Calculated properties

| Compound | Space group | Theory | Result |
|---|---|---|---|
| rubidium strontium lead chloride Rb2SrPbCl6 | P2_1/c | r²SCAN+rVV10 | calculated band gap 4.83 eV |
| L12 trititanium aluminide | Pm-3m | DFT-r2SCAN | ε2^inter(3 eV) 16; ε2^inter(5 eV) 8.3 |
| Ba2MgZn4Ge3 | P-4m2 | DFT-r2SCAN | mean atomic volume 22.2 Å^3/atom |
| Ba2O6RbTe | P2_1/c | DFT-r2SCAN | Js 0.066 T; Fermi-level spin polarization -100 % |